Calculated properties

Zr2Ti3Ni2 (#12)
functional: LDA
remark: doubtful: it includes the strain energy of another functional's geometry
ΔEf: -0.21 eV/atom

Be6Nb8V (Pm), far pair
functional: OFR2
electronic DOS in a window of about ±0.4 eV centered on the Fermi energy: 0.970 states/eV per atom

Ni2P2O7 (C2/m), (110) surface, 9.9 Å film
functional: MACE-MPA-0 (machine-learned potential)
remark: not the ground state
surface formation energy: 0.50 J/m^2

MnNi4Ge (C2/m), (100) surface, 11.2 Å film
functional: r²SCAN
work function Φ: 4.31 eV

(001) BaMgS2 surface (#62), 13.8 Å thick
functional: HSE06
remark: doubtful: the cell's symmetry or starting geometry may have kept it from a lower structure
surface formation energy: 0.60 J/m^2

rhombohedral BiAlO3, Ta substitutional on Al (Ta_{Al}), 1-in-8 replacement
functional: r²SCAN
length of lattice vector a: 5.451 Å
c lattice constant: 13.27 Å
average bond length at the dopant site (6 nearest neighbors): 2.050 Å
relative change in volume per atom: 2.254 %

Cs2SrSn2S4 (C2/m)
functional: PET-OMat-S (machine-learned potential)
G_Hill: 6.78 GPa
E_Hill: 18.18 GPa
ν_VRH: 0.340
polycrystalline longitudinal elastic wave velocity vl: 2.661 km s⁻¹
polycrystalline shear wave velocity: 1.311 km s⁻¹
Debye temperature ΘD from the average sound velocity: 135.8 K

ordered GaTe0.375Se0.625 (#8), neutral Se vacancy (V_{Se}) (site 3 of 5), 32-atom cell, μi = μi(pure element)
functional: LDA
remark: doubtful: it includes the strain energy of another functional's geometry
E_form: 3.12 eV

Rh14CuAl (#123), neutral Rh vacancy (V_{Rh}) (site 3 of 5), supercell size: 32 atoms
functional: PBEsol
electronic DOS in a window of about ±0.4 eV centered on the Fermi energy: 1.296 states/eV per atom

TiAg2Cu3Al4 (#8)
functional: HSE06
electronic DOS in a window of about ±0.4 eV centered on the Fermi energy: 0.361 states/eV per atom

NbCu2 (P6/mmm)
functional: PBEsol
ΔEf: -0.03 eV/atom

AgInBi (#71)
functional: PBEsol
atomic volume: 24.2 Å3/atom

Mn2Ga2Si, (0001) surface slab, ca. 10 Å thick, in the ordered crystal's own setting, outermost Ga sites occupied by In
functional: HSEsol
remark: doubtful
work function Φ: 4.41 eV

(101) MgSc3Fe2 surface (#123), 11.9 Å thick
functional: r²SCAN
net spin moment: 0.50 μB per atom

CsCl-type RuSi (Pm-3m), Au substituting for Si, 1 in 16
functional: r²SCAN
length of lattice vector a: 2.931 Å
average bond length at the dopant site (8 nearest neighbors): 2.645 Å
relative change in volume per atom: 1.783 %

barium cobalt tantalate (#164), neutral Co on the Ta site (Co_{Ta}), supercell size: 30 atoms
functional: PBEsol
electronic DOS in a window of about ±0.4 eV centered on the Fermi energy: 0.328 states/eV per atom
spin polarization around the Fermi energy: -86.64 %
total magnetic moment per cell: 8 μB
largest local spin magnetic moment μ_spin: 2.750 μB